DFT results

With r²SCAN+rVV10, we obtain for a surface Ru atom (bonded to 9 Ru, and to O of the adsorbate; level with the adsorbate-free surface's top heavy atom) beside intact adsorbed MeCHO on pristine Ru(0001) (areal coverage of 0.99 per square nanometer) (remark: at best metastable, as a reacted form is lower) a shortest bond length Ru-Ru of 2.59 Å, a longest bond length Ru-Ru of 2.74 Å and a bond length Ru-O (to the adsorbate) of 2.14 Å.